Simulation summary

Task: estimate the PW6B95-D3(BJ) on a saddle from the learned potential OrbMol-v2 result for the ligand-exchange pathway from MoCl4 + Al(CH3)3 to Mo(CH3)Cl3 + Al(CH3)2Cl in the gas phase (remark: not checked against measurements; DFT didn't confirm this saddle).
Answer: transition-state electronic energy relative to the separated reactants (triplet path, step 2 of 2) -95.5 kJ/mol

Task: estimate the PBE0-D3(BJ)//ωB97X-D3(BJ) result for the gas-phase electron-impact dissociative ionization e + MoH(CO)3 → MoH(CO)2⁺ + CO + 2e (remark: not checked against measurements; a ground state's spin is unsure).
Answer: thermochemical threshold energy at 0 K 9.16 eV